- amorphous In-Zn oxide (In:Zn = 2:1), nearest metal to an H on metal at interstitial H (charge -1): LAK ΔSCF on r2SCAN geometries (remark: not checked against measurements; a learned potential made the glass; some sites aren't minima in HSE06; some sites include a lasting rearrangement of the glass; most sites probably have a lower form) 1σ width of the In 3d core-level shift (CLS) distribution for the 17 sites where that species is In 0.18 eV
- a-InGaZnO (In:Ga:Zn = 1:1:2), metal with a share of the trapped electrons at interstitial H (charge -1; with two electrons trapped on metals): LAK ΔSCF on r2SCAN geometries (remark: not checked against measurements; a learned potential made the glass; most sites may ionize in a larger cell; some sites aren't minima in HSE06; most sites include a lasting rearrangement of the glass; most sites are probably less stable than at charge +1) 1σ width of the In 3d core-level shift (CLS) distribution for the 29 sites where that species is In 0.32 eV